First-principles data

CNSOF5 in No. 2 | DFT (r2SCAN) | electronic permittivity by r2SCAN 2.09